DFT results

Crystal & System & Method & Remark & Result \\
\hline
the aqueous cleavage of the Si-N bond of Si(NH2)3-NH2 (a cluster model of silicon nitride) by H2O2 (keeping its O-O bond) & 3 further explicit waters, etchant at 1 mol/L, associative path & ωB97M-V/C-PCM//B3LYP-D4 & this method missed its lab check & G(reactant complex) − G(separated reactants) at 25 °C 18.5 kJ mol⁻¹; Gibbs free energy of the first transition state (Si-O bond formation) relative to the separated reactants at 25 °C 57.5 kJ mol⁻¹; ΔG_IM relative to the sum of the isolated reactants (adduct intermediate, T = 25 °C) 3.1 kJ mol⁻¹; Gibbs energy at 25 °C of the second transition state, where the silicon–nitrogen bond breaks, referenced to infinitely separated reactants 7.1 kJ mol⁻¹; ΔG(separated reactants → product complex) at 25 °C -40.2 kJ mol⁻¹ \\
low-density amorphous structure of InGaZnO4 at 4.75 grams per cubic centimetre & In atom (bonded to 5 O at 2.04 to 2.24 Å), defect-free, quenched sample 8 & DFT (r2SCAN) & such values missed their lab check, which had only other elements; a learned potential made the glass & QCC C_Q for In-115 -101 MHz; electric-field-gradient (EFG) asymmetry η 0.54 \\
α-GaN & Ga-site vacancy complexed with an Al-on-Ga substitution, charge -1, spin 1, about C1 symmetry, nucleus: Ga with 4 N at 1.92 to 1.95 Å, 1.93 Å from the atom with the most spin & PBEsol on HSE06 geometries & the isotropic part lacks core polarization & A_iso(⁶⁹Ga) -38.7 MHz; ⁶⁹Ga anisotropic hyperfine parameter b (A∥ = a + 2b) 1.62 MHz \\
a free-standing (101) film of 6 cation layers cut from rutile (P42/mnm) SnO2 & at -2% biaxial strain, bare & r2SCAN on r2SCAN+rVV10 geometries & not checked against measurements & γ_surf (mean of both faces, relative to the equally strained crystal) 1.66 J/m^2; energy relative to the bulk rutile (P42/mnm) phase without strain 490.8 meV per cation; energy of the equally strained crystal that it was cut from relative to the bulk rutile (P42/mnm) phase without strain 39.3 meV per cation; magnitude of the vacuum-level step across the film 0.00 eV \\
Ca,O-codoped wurtzite Al0.67Sc0.33N with 4.17% of the cation sites occupied by Ca and 4.17% of the anion sites by O & stress-free, one quasi-random Al30Sc16Ca2N46O2 cell & r2SCAN+rVV10 & this method missed its lab check & ε_∞ perpendicular to c 4.98; ε_∞,∥ 5.19 \\
aqueous [Au(CH3N5)(OH)(H2O)2]²⁺ & square planar, singlet, ligand bound by 1 ring N, protonated at ring N; ligand, in any protonation state: 5-aminotetrazolate & ωB97M-V/SMD//B3LYP-D4 with no outer waters & - & net atomic charge of gold from intrinsic atomic orbitals 1.50 e; intrinsic atomic orbital charge on the 5-aminotetrazolate ligand 0.40 e; OH ligand charge (IAO) -0.39 e; average H2O ligand charge (IAO) 0.24 e; intrinsic atomic orbital (IAO) charge of the most positive hydrogen 0.471 e \\
gas-phase dissociative electron attachment e⁻ + SnCl3(NHtBu) → SnCl3 + NHtBu⁻ & - & r2SCAN-D4//ωB97X-D3(BJ) & not checked against measurements & E_th (thermochemical, 0 K) 1.95 eV \\
aqueous cleavage of the Sn-O bond of Sn(OH)3-OGa(OH)2(H2O) (a cluster model of an oxide of In, Ga, Zn or Sn, such as IGZO or ITO) by H3PO4 & 3 further explicit waters, etchant at 1 mol/L, an alternative to the lowest path found, a path on which the metal first binds the new group & PBE0-D3(BJ)/SMD//B3LYP-D4 & this method missed its lab check; the metal has fewer neighbors than in many solids, so may react far more easily than its film; the metal may hold too few waters; ωB97M-V's barriers on metals are below measured ones; forms with a further bridge, which can be much lower, were left out & largest free energy barrier at 25 °C measured from the reactants or any preceding minimum 47.4 kJ mol⁻¹ \\
gas-phase release of a singly charged chlorine cation from TaHCl3⁺ to form TaHCl2 & - & ωB97M-V//ωB97X-D3(BJ) & not checked against measurements & dissociation energy (T = 0 K) 10.14 eV \\
layered hexagonal ZnO co-doped with 8.33 cat% Li and 8.33 cat% Ga, held flat & stress-free, one quasi-random Zn40Li4Ga4O48 cell & DFT (r2SCAN) & not checked against measurements & relative energy with respect to the wurtzite phase 81.7 meV per formula unit \\
bare W(110) surface relative to amorphous SiO2 with 4.1 OH nm⁻² & initial uptake of (cyclopentadienyl)tris(dimethylamido)hafnium after the inhibitor butanoic acid (100 Pa; a full layer wherever it stays), precursor at 10 Pa & transition-state theory on r2SCAN+rVV10 (no better than guessing on published processes) & this method missed its lab check on sticking probabilities; first steps on ideal surfaces, not a film's selectivity; one patch of a glass that a learned potential made; the slab has a lower form; this approach missed its lab check on selectivity; uptake on SiO2 is rough; uptake on W(110) is rough & log10 of the uptake rate ratio of W(110) to SiO2 at 150 °C 4.8; log10 of the uptake rate ratio of W(110) to SiO2 at 250 °C 3.4; log10 of the uptake rate ratio of W(110) to SiO2 at 350 °C 2.6 \\
zinc-blende GaAs & Cl-on-As substitution, charge 0, atom: Ga with 3 As at 2.40 to 2.44 Å and 1 Cl at 2.41 Å, 2.4 Å from the defect & DFT (r2SCAN) & - & ground-state Bader charge of Ga 0.76 e; Δq_Bader(Ga) relative to the pristine bulk 0.09 e \\
polar orthorhombic (Pca21) ZrO2 with Mg on 3.12% of the cation sites and compensating vacancies on 1.56% of the O sites & clamped to the polar phase's (001) plane at -1% biaxial strain, in its own lowest orientation, one quasi-random Zr31MgO63 cell & DFT (LDA) & not checked against measurements & short lattice constant of the pseudocubic cell 4.964 Å; intermediate pseudo-cubic cell parameter 5.077 Å; maximum pseudocubic lattice parameter 5.151 Å \\
o-ZrO2 (Pca2₁, polar) with 3.12% of O sites vacant and uncompensated & (111) film at 0% biaxial strain, Zr32O62 cell, single domain, axis 1 the long one and 3 along the polarization as counted from fluorite & DFT (LDA) & not checked against measurements & piezoelectric coefficient e33 -2.17 C/m2; piezoelectric coefficient e31 -1.09 C/m2; piezoelectric coefficient e32 -1.66 C/m2; piezoelectric coefficient e15 -0.17 C/m2; piezoelectric coefficient e24 0.76 C/m2 \\
the gas-phase dissociative electron attachment e⁻ + CH → C⁻ + H & - & ωB97M-V//ωB97X-D3(BJ) & not checked against measurements & E_th (thermochemical, 0 K) 2.13 eV \\
wz-GaN with a cation-site B concentration of 6.25% & stress-free, one quasi-random Ga45B3N48 cell, uniform polarization reversal through the layered hexagonal structure & HSE06 on r2SCAN+rVV10 geometries & - & calculated band-gap energy (at the transition state) 3.08 eV \\
Li and Sc co-doped wurtzite ZnO (4.17% and 4.17% of cation sites, respectively) & stress-free, one quasi-random Zn44Li2Sc2O48 cell & DFT (r2SCAN) & the same calculation in r2SCAN+rVV10 missed its lab check & ε_∞ perpendicular to c 4.16; ε_∞,∥ 4.23 \\
elementary step RuOF4* + Si* → RuOF3* + SiF* on Ru(0001) & - & RPBE//rev-vdW-DF2 & this method puts whole depositions too far uphill & reaction energy E_rxn, non-interacting separate adsorbates -2.03 eV \\
Si0.5Ge0.5(100)-(2×1), one H per dimer atom, with 4.9 H per nm² then replaced by I & removal of one surface atom as SiI(g), 1.23 nm² cell & RPBE//r2SCAN+rVV10 & not checked against measurements; an upper bound; one random arrangement of the alloy & energy of removal at the most favourable site found, using surface ligands where any are needed 3.88 eV \\
two-atom system of uncharged N and Au in free space & lowest electronic state found, spin-unrestricted & scalar-relativistic r2SCAN & - & expectation value of the total spin-squared operator S² at r = 1.8 Å 2.02 \\
hydroxylated monoclinic HfO2(-111), with 2.3 terminal OH and 2.3 bridging OH per nm² & band of the wag of CH2 bonded to C and Zn (mixed with the rock of CH3 bonded to C; one mode per cell) at the reacting site after the step O-H* + ZnEt2 → O-ZnEt* + C2H6, 1.3 nm² cell & rev-vdW-DF2 & such values missed their lab check in r2SCAN+rVV10; the product may have lower forms & wave number (harmonic) 1155 cm⁻¹ \\
the reactant complex of the gas-phase abstraction ScCl3 + H → ScCl2 + HCl & doublet & r2SCAN-D4//ωB97X-D3(BJ) & not checked against measurements & enthalpy at 298 K with respect to the infinitely separated reactants -33.5 kJ mol⁻¹ \\
a free-standing (110) film of 12 cation layers cut from rock salt (Fm-3m) MgO & bare & r2SCAN+rVV10 & not checked against measurements & effective coordination number (ECoN) of cation layer 1, counted from the surface (average of the two surfaces) 3.9; effective coordination number (ECoN) of cation layer 2, counted from the surface (average of the two surfaces) 5.9; effective coordination number (ECoN) of cation layer 3, counted from the surface (average of the two surfaces) 6.0; effective coordination number (ECoN) of cation layer 4, counted from the surface (average of the two surfaces) 6.0; effective coordination number (ECoN) of cation layer 5, counted from the surface (average of the two surfaces) 6.0; effective coordination number (ECoN) of cation layer 6, counted from the surface (average of the two surfaces) 6.0 \\
the gas-phase dissociative ionization e⁻ + Mo(NtBu)Br2 → MoBr2 + NtBu⁺ (rearranged) + 2 e⁻ & - & r2SCAN-D4//ωB97X-D3(BJ) & not checked against measurements & E_th (thermochemical, 0 K) 10.76 eV \\
substitutional Si on W sites at the (112)[1-10] symmetric tilt grain boundary of C11b-WSi2 & substituting on the most open W site, one antisite atom per 0.82 nm² & DFT (r2SCAN) & not checked against measurements; the antisite atom relaxes over 1 Å off that site & energy of the segregated solute minus that of the solute on a substitutional site in bulk WSi2 -2.89 eV \\
amorphous In-Ga-Zn oxide (In:Ga:Zn = 5:1:6) & In atom (bonded to 5 O; to 6 O without the defect; 2.56 Å from the defect) at an O vacancy holding two H (charge +2; as one H on metal and a hydroxyl; the missing O was bonded to 1 In, 1 Ga and 1 Zn; nearest metals Zn at 1.7 Å, Ga at 2.0 Å, In at 2.8 Å, Zn at 3.3 Å and Zn at 3.3 Å) & HSE06 on r2SCAN geometries & such values missed their lab check, which had only other elements; a learned potential made the glass & QCC C_Q for In-115 -101 MHz \\
α-cristobalite SiO2(101) with 4.9 single silanols per nm² & etch step (*CH2)2(*O)SiF + HF(g) → (*CH2)2SiF2 + *OH (HF breaking the Si-O back bond; CH2 in place of two of the site's O neighbours), 1.63 nm² cell & HSE06-D3(BJ)//r2SCAN+rVV10 & - & calculated pre-reaction bandgap of the thin slab with surface states 7.11 eV; slab HOMO energy vs. vacuum before the reaction step -8.38 eV; vacuum-aligned LUMO level of the starting slab -1.28 eV; calculated electronic band gap of the thin slab in the transition structure, with surface states included 7.25 eV; calculated bandgap of the thin slab with surface states in the adsorbed-product configuration 7.42 eV \\
interstitial H in amorphous In-Ga-Zn oxide (In:Ga:Zn = 2:3:1) & 174-atom sample no. 2, Fermi level at the conduction band minimum, against ½H2 & DFT (r2SCAN) & a learned potential made the glass; not checked against measurements & min. E_f over sites (charge state +1) -1.62 eV; ΔE_f(q = -1) at the lowest-energy site, with q = -1 limited to the hydride 0.55 eV \\
amorphous oxide with a metal composition of In:Ga:Zn = 3:1:2 & O atom (bonded to 3 In and 1 Zn at 2.13 to 2.22 Å), defect-free, quenched sample 7 & HSE06 on r2SCAN geometries & such values missed their lab check; a learned potential made the glass & ¹⁷O QCC (C_Q) 4.37 MHz \\
reaction AlH3(N(CH3)3)* → AlH2(N(CH3)3)* + H* on Al-terminated RuAl(100) precovered with 14.9 Al per nm² & 1.07 nm² cell & rev-vdW-DF2 & this method missed its lab check on clean surfaces' barriers; a bond is so stretched that an adsorbate may be little more than its pieces; an adsorbed state may be short-lived; the layer is metastable & activation barrier relative to the adsorbed reactant 0.11 eV \\
OH/H2O-terminated AlN(0001) (3:1 ratio, all topmost Al sites occupied) & etch step *Al + *OH + HF(g) + NH3(g) → *Al-F + H2O(g) + NH3(g) (HF turning OH into H2O, with NH3 as the proton's relay), 1.00 nm² cell & rev-vdW-DF2//r2SCAN+rVV10 & not checked against measurements; the polar slab has an unscreened field; the surface is metastable, as it has a lower form & E(separated products) − E(separated reactants) at the best site found -0.49 eV \\
a-Si3N4 with 4.3 NH2/nm² and 4.3 NH/nm² & surface N atom (bonded to 3 Si; 3.6 Å below the adsorbate-free surface's top heavy atom) beside intact adsorbed Sn(NMe2)4, coverage 0.86 per nm² & HSE06 ΔSCF on r2SCAN+rVV10 geometries & its lab check passed, but had no case like this; one small patch, and a learned potential made the glass; the surface is metastable, as it has a lower form; partly dissociated, with a bond stretched by over 18%; a bond of the surface opens & N 1s BE (vs. E_vac of the adsorbate-free surface, one-point calibration to experiment) 401.30 eV; N 1s binding energy shift relative to the substrate peak 0.23 eV \\